Computed values

LaNi9Zn2 in P4/mbm by r²SCAN -> average QTAIM atomic volume of La 19.0 Å^3, average QTAIM atomic volume of Ni 12.2 Å^3, average QTAIM atomic volume of Zn 12.6 Å^3
HfRu$_5$Al$_4$ in P4/mmm, #123 by r²SCAN -> average QTAIM atomic volume of Hf 11.9 Å^3, average QTAIM atomic volume of Ru 21.4 Å^3, average QTAIM atomic volume of Al 5.4 Å^3
BaPd$_3$Ge$_2$ in P6/mmm, #191 by r²SCAN -> average QTAIM atomic volume of Ba 25.2 Å^3, average QTAIM atomic volume of Pd 20.3 Å^3, average QTAIM atomic volume of Ge 16.6 Å^3
AgGa$_2$O$_2$(PO$_4$) in C2/c, #15 by r²SCAN -> average QTAIM atomic volume of Ag 20.1 Å^3, average QTAIM atomic volume of Ga 8.0 Å^3, average QTAIM atomic volume of P 2.8 Å^3, average QTAIM atomic volume of O 14.6 Å^3
RhCuGe in P4/nmm, #129 by r²SCAN -> average QTAIM atomic volume of Rh 16.3 Å^3, average QTAIM atomic volume of Cu 11.0 Å^3, average QTAIM atomic volume of Ge 13.1 Å^3
Cs$_2$(PF$_6$)F$_2$ in C2/m, #12 by r²SCAN -> average QTAIM atomic volume of Cs 36.7 Å^3, average QTAIM atomic volume of P 2.1 Å^3, average QTAIM atomic volume of F 16.1 Å^3
CuMnTiS$_4$ in Imma, #74 by r²SCAN -> average QTAIM atomic volume of Cu 13.4 Å^3, average QTAIM atomic volume of Mn 9.9 Å^3, average QTAIM atomic volume of Ti 8.9 Å^3, average QTAIM atomic volume of S 23.0 Å^3
LiCeClF$_4$ in C2/m, #12 by r²SCAN -> average QTAIM atomic volume of Li 3.1 Å^3, average QTAIM atomic volume of Ce 15.3 Å^3, average QTAIM atomic volume of Cl 31.2 Å^3, average QTAIM atomic volume of F 16.3 Å^3